Calculated properties

Compound	Theory	Formation energy referenced to the atom in crystalline Si [eV]	Energy difference for the hop (final minus initial) [eV]
B migration along Si²⁺–O–Ge (Ge replacing Si⁴⁺) at the Si(001)/SiO2 interface under -5.0% strain (model B, across 28, ∠Si–O–Si = 158°)	DFT-HSE06	2.21	-0.682